First-principles data

Formula, Symmetry, Method, Result
BaOsGe3, I4mm, r2SCAN, formation energy -0.29 eV per atom
LaSbS, I4/mmm, PBEsol, volume 25.5 Å³ per atom
NaAcS2, I4_1/amd, the Bethe-Salpeter equation (on r²SCAN's bands), binding energy of the lowest singlet exciton by the Bethe-Salpeter equation 0.388 eV; height of the first bright exciton above the lowest singlet 0.000 meV; separation of the lowest singlet from the first that isn't dark 0.000 meV; total oscillator strength of the first bright exciton 0.22 per nm³; best-polarised oscillator strength of the first bright exciton 0.7 per nm³
KNi2As2, I4/mmm, PBEsol, volume 19.2 Å³ per atom